At the r2SCAN+rVV10 with HSE06 band edges level, Cr replacing Sn in tetragonal stannous oxide (remark: a further charge may be stable; this method missed its lab check) shows an only thermodynamically stable charge state of 0.00 e.